## Sc2InGaN4 [P21/m], (010) surface, 7.9 Å film
HSE06 results
electron affinity: 2.83 eV